Calculated properties

compound & symmetry & theory & remark & ratio of bulk to shear moduli (K/G) & longitudinal sound velocity v$_L$ [km s⁻¹] & transverse elastic wave velocity v$_t$ [km s⁻¹] & average elastic wave velocity v$_m$ [km s⁻¹] & Θ$_D$ [K] & minimum phonon thermal conductivity [W/m·K] & expt. \\
\hline
La2RuIr3Si4 & P-4m2 & DFT-r2SCAN & metallic, and in good metals electrons carry most of the heat & 2.79 & 5.00 & 2.46 & 2.77 & 317 & 0.82 & - \\
α-molybdenum trioxide & Pnma, no. 62 & r2SCAN+rVV10 & - & 1.24 & 5.11 & 3.18 & 3.51 & 452 & 1.2 & Debye temperature = 340 K (calorimetric, specific heat) \\
NiV2O6 & C2/c & r2SCAN+U & - & 1.97 & 5.74 & 3.16 & 3.52 & 445 & 1.2 & - \\
Zn2GeSiAs4 & I-42m & DFT-r2SCAN & - & 1.62 & 5.16 & 3.00 & 3.33 & 354 & 0.79 & - \\
BaTe$_2$F$_{10}$ & C2/c, no. 15 & r2SCAN+rVV10 & - & 2.15 & 3.34 & 1.79 & 2.00 & 243 & 0.64 & - \\
InAgLa & Imm2, no. 44 & DFT-r2SCAN & metallic, and in good metals electrons carry most of the heat & 2.25 & 3.56 & 1.88 & 2.10 & 210 & 0.46 & - \\
C$_{10}$H$_{18}$N$_8$O$_{14}$U & P$\bar{1}$, no. 2 & r2SCAN+rVV10 & - & 2.85 & 3.01 & 1.47 & 1.65 & 228 & 0.71 & - \\
RbVP2S7 & C2 & r2SCAN+rVV10 & - & 1.70 & 3.97 & 2.28 & 2.53 & 262 & 0.57 & - \\